Calculations on the (211) surface of MgTi2Te4 (Fd-3m) with r2SCAN+rVV10 yield a surface energy of 0.57 J/m².
With DFT (r2SCAN), we obtain for the (130) surface plane of Ti4ON4 (I4/m, tetragonal) a surface energy of 1.32 J/m².
With DFT (r2SCAN), we obtain for the (02-21) surface plane of Mn3PdF8 (R-3, rhombohedral) a surface energy of 0.62 J/m².
With DFT (r2SCAN), we obtain for the (111) surface plane of Pd2Se (Pnma, orthorhombic) a surface energy of 0.51 J/m².
Calculations on the (311) surface plane of Li6BeI8 (Fm-3m, cubic) with DFT (r2SCAN) (remark: perhaps lowered by a distortion) yield a surface energy of 0.06 J/m².
Calculations on the (11-23) surface plane of Mn2Fe2Co (R3m, rhombohedral) with DFT (r2SCAN) yield a surface energy of 2.21 J/m².
Calculations on the (100) surface plane of Mg2NiRh5Si2 (P4/mbm, tetragonal) with DFT (PBEsol) yield a surface energy of 1.89 J/m².
With DFT (r2SCAN), we obtain for the (0001) surface of α-quartz GeO2 (P3121) a surface energy of 0.84 J/m².
Calculations on the (10-17) surface of SrMg(CO3)2 (R-3) with DFT (r2SCAN) yield a surface energy of 0.64 J/m².
With r2SCAN+D4, we obtain for the (0001) surface plane of Sb4As2Te3 (P-3m1, trigonal) a surface energy of 0.18 J/m².
With DFT (r2SCAN), we obtain for the (100) surface of Mn3PdGa8 (P4/mmm) a surface energy of 1.00 J/m².
Calculations on the (111) surface of YSbSe (P4/nmm) with r2SCAN+D4 yield a surface energy of 0.64 J/m².